According to r²SCAN+rVV10, YIr₂(111) [Fd-3m] grown on Ge₂As₂Te₅(0001) [P-3m1] (remark: this method failed a lab check: work of separation) has an interface separation energy of 1.96 J m-2.
At the r²SCAN+rVV10 level, Ag(111)/N-terminated ε-Fe2N-structured Ta₂N(−12−11) shows a work of interfacial separation per unit area of 2.01 J m-2, a min(W_sep, 2γ_metal) of 2.01 J m-2, a Young–Dupré contact angle of 51 ° and a film–substrate separation of 1.74 Å.
At the a dielectric-dependent hybrid + spin-orbit coupling level, β-Al0.5In0.25Ga1.25O3/β-Al0.25Ga1.75O3 on β-Ga2O3(001) (remark: this method failed a lab check: barrier for holes) shows a VBM of β-Al₀.₅In₀.₂₅Ga₁.₂₅O₃ relative to β-Al₀.₂₅Ga₁.₇₅O₃ of 0.076 eV.
At the r²SCAN with hybrid band edges level, a Ga₀.₉Zr₀.₁O₁.₅₅ gate dielectric on 4H-SiC (remark: a learned potential made the glass; this method failed a lab check: barrier for electrons) shows an electron injection barrier of -0.711 eV.
At the r²SCAN+rVV10 level, RbHoO₂(0001) [R-3m] grown on SiC₂N₄(110) [Pn-3m] shows an interface separation energy of 0.23 J m-2, a shortest interfacial contact distance of 2.95 Å and an interface dipole Δ of -4.42 eV.
According to r²SCAN+rVV10 with dielectric-dependent hybrid r²SCAN band edges, P-4m2 AlInAs2(112) [zincblende (110)] on Fd-3m Ge(110), fit 2 (remark: not checked against measurements) has a VBM of AlInAs₂ relative to Ge of -0.81 eV and a CBM of AlInAs₂ relative to Ge of 0.17 eV.
At the r²SCAN+rVV10 level, Ni(001)/TiO2-terminated cubic perovskite-structured SrTiO₃(001) shows a film–substrate separation of 1.87 Å.
At the r²SCAN+rVV10 with HSE06 band edges level, RuAl(110)/Al₂O₃(11−20) (corundum type) shows an n-type Schottky barrier height of 3.39 eV.